With r²SCAN, we obtain for monoclinic Ti₃Ta₂C₄(010) surface (space group C2/m, no. 12) a work function of 3.80 eV. With r2SCAN+rVV10, we obtain for MgTiRh (space group P4/nmm) an elongation of the equilibrium shape of 1, a flatness of the equilibrium shape of 2.05, a share of the equilibrium shape on its main form of face of 47 %, a mean surface energy of the equilibrium shape of 1.421 J/m², a formation energy of a 5 nm particle of -0.381 eV per atom and a sphericity of the equilibrium shape of 0.84. With r²SCAN, we obtain for hexagonal La₃CSb (space group P6₃/mmc, no. 194) a surface energy of the lowest termination of the easiest face at the C-rich limit of 0.54 J/m² and a work function of the lowest termination of the easiest face at the C-rich limit of 2.98 eV. Calculations on Be2PH (space group Pm) with QSGW with the vertex yield a band gap by QSGW with the vertex of 3.54 eV and a least direct gap by QSGW with the vertex of 3.56 eV. With r2SCAN+rVV10, we obtain for tetragonal Sr₂Ca₂Bi₂S (space group I4/mmm, no. 139) a net moment of 0.00 μB/atom. Calculations on tetragonal Sc₂TcSi₂ (space group P4/mbm, no. 127) with r²SCAN yield a shear modulus of 91 GPa and a Young's modulus of 224 GPa. With r²SCAN, we obtain for hexagonal Hf₃PbC₂ (space group P6₃/mmc, no. 194) a bulk modulus of 160 GPa. With r2SCAN+U, we obtain for monoclinic Mo₄O₄(PO₄)₅ (space group Cc, no. 9) a density of 3.21 g/cm³ and an energy above competing phases of 5 meV/atom.